Calculated properties

DFT-PBEsol run on Pt3O4 (space group Pm-3n), (111) surface, 8.1 Å film finished: surface energy = 1.66 J/m^2
DFT-PBEsol run on (11-20)-oriented Ag2Ca2Ge2La surface (space group R-3m), t_film = 4.6 Å finished: surface energy = 0.80 J/m^2
HSE12s run on (10-11)-oriented Sc2Se surface (space group P63/mmc), t_film = 8.9 Å (remark: doubtful: it includes the strain energy of another functional's geometry) finished: surface energy = 0.95 J/m^2
r2SCAN+D3(BJ)-ATM run on (010)-oriented AsGaIn2P2 surface (space group Cm), t_film = 8.2 Å finished: surface energy = 0.78 J/m^2
MEAM (force field) run on (100)-oriented Fe3Mn2 surface (space group C2/m), t_film = 5.7 Å finished: surface energy = 1.88 J/m^2
r2SCAN+D3(BJ) run on (100)-oriented AlAs3BGa surface (space group Imm2), t_film = 7.5 Å finished: surface energy = 0.92 J/m^2
SevenNet-0 (machine-learned potential) run on (110)-oriented CrFeSiV surface (space group F-43m), t_film = 8.0 Å finished: surface energy = 2.05 J/m^2
r2SCAN+SOC run on (001)-oriented In5Ir2 surface (space group C2/c), t_film = 3.8 Å (remark: doubtful: it includes the strain energy of another functional's geometry) finished: surface energy = 0.97 J/m^2
DFT-r2SCAN run on BaCaCu2Si2 (space group P-3m1), (11-20) surface, 6.1 Å film finished: surface energy = 0.98 J/m^2
SCAN+rVV10 run on ScAl2Si2 (space group P-3m1), (10-11) surface, 9.3 Å film (remark: doubtful: it includes the strain energy of another functional's geometry) finished: surface energy = 1.03 J/m^2
r2SCAN+rVV10 run on (010)-oriented GeHf2NiSi surface (space group C2/m), t_film = 5.8 Å (remark: doubtful: it includes the strain energy of another functional's geometry) finished: surface energy = 2.63 J/m^2
DFT-r2SCAN run on (11-20)-oriented AgInTi surface (space group P63/mmc), t_film = 7.0 Å finished: surface energy = 1.21 J/m^2
DFT (LDA) run on (100)-oriented tetragonal AgO3Ta surface, t_film = 8.3 Å (remark: doubtful: it includes the strain energy of another functional's geometry) finished: surface energy = 1.37 J/m^2
DFT-r2SCAN run on (001)-oriented Ca2GeS4 surface (space group Fddd), t_film = 3.8 Å finished: surface energy = 0.46 J/m^2
DFT (LDA) run on (11-20)-oriented Cu2MgPdSc4 surface (space group R-3m), t_film = 7.0 Å (remark: doubtful: it includes the strain energy of another functional's geometry) finished: surface energy = 1.53 J/m^2
HISS run on (11-20)-oriented Br6CdCsSc surface (space group P312), t_film = 7.0 Å (remark: doubtful: it includes the strain energy of another functional's geometry) finished: surface energy = 0.11 J/m^2
r2SCAN+SOC run on (110)-oriented AuCsSe3U surface (space group Cmcm), t_film = 8.0 Å (remark: doubtful: it includes the strain energy of another functional's geometry) finished: surface energy = 0.43 J/m^2
HISS run on CoPt4Ni4 (space group I4/mmm), (100) surface, 4.0 Å film (remark: doubtful: it includes the strain energy of another functional's geometry) finished: surface energy = 1.79 J/m^2
DFT-r2SCAN run on (010)-oriented Ir6NbTi5 surface (space group Immm), t_film = 10.5 Å finished: surface energy = 3.03 J/m^2
PET-OMat-S (machine-learned potential) run on Mg4AgCu (space group I422), (100) surface, 13.0 Å film finished: surface energy = 0.89 J/m^2
DFT-PBEsol run on Ga (space group Cmcm), (010) surface, 8.0 Å film finished: surface energy = 0.76 J/m^2; vs observed: Ga (Cmce): mean surface energy 0.767 J/m² (283 to 293 K)
DFT-PBEsol run on (100)-oriented Hf2RuSi2 surface (space group P4/mbm), t_film = 9.4 Å finished: surface energy = 2.52 J/m^2
DFT-PBEsol run on BaTeO4 (space group P21/c), (001) surface, 13.5 Å film finished: surface energy = 0.47 J/m^2
AM05 run on (100)-oriented MoNi8 surface (space group I4/mmm), t_film = 3.7 Å (remark: doubtful: it includes the strain energy of another functional's geometry) finished: surface energy = 3.03 J/m^2
r2SCAN+D3(BJ)-ATM+SOC run on (010)-oriented CdSe2Te3Zn4 surface (space group Cm), t_film = 4.2 Å (remark: doubtful: it includes the strain energy of another functional's geometry) finished: surface energy = 0.36 J/m^2
MS1 run on (110)-oriented Ir4Rh5 surface (space group I4/mmm), t_film = 11.4 Å (remark: doubtful: it includes the strain energy of another functional's geometry) finished: surface energy = 3.25 J/m^2
TM run on (110)-oriented PdS8Ti4 surface (space group I-4m2), t_film = 9.9 Å (remark: doubtful: it includes the strain energy of another functional's geometry) finished: surface energy = 0.44 J/m^2
PET-OMat-S (machine-learned potential) run on (110)-oriented B2 RuV surface (space group Pm-3m), t_film = 16.8 Å finished: surface energy = 2.17 J/m^2
PET-OMat-S (machine-learned potential) run on Sr3CoC3N3 (space group P63/m), (0001) surface, 8.0 Å film finished: surface energy = 0.45 J/m^2
SevenNet-0 (machine-learned potential) run on (11-20)-oriented CaHfO3 surface (space group R-3), t_film = 5.5 Å finished: surface energy = 1.06 J/m^2
DFT-r2SCAN run on (001)-oriented In2P4Sr3 surface (space group Pnnm), t_film = 8.6 Å finished: surface energy = 0.87 J/m^2
DFT-r2SCAN run on (001)-oriented EuIrSn2 surface (space group Cmcm), t_film = 7.5 Å finished: surface energy = 0.97 J/m^2